compound	space group	theory	net magnetic moment μ [μB/atom]
cubic ZrRh intermetallic	Pm-3m, no. 221	DFT (r2SCAN)	0.00